Calculated properties

low-density amorphous InGaZnO4 (5.53 g/cm³), O atom (bonded to 2 In and 1 Ga; 3.74 Å from the defect) at interstitial H (charge -1; as H on metal; nearest metals Ga at 1.5 Å, Ga at 2.5 Å, Ga at 2.6 Å, Zn at 3.2 Å and Ga at 3.4 Å) / r2SCAN (remark: such values missed their lab check; a learned potential made the glass; usually not the lowest form at this charge; includes a lasting rearrangement of the glass) / ¹⁷O NMR quadrupolar coupling parameter C_Q 5.32 MHz / asymmetry parameter of the nuclear quadrupole interaction 0.48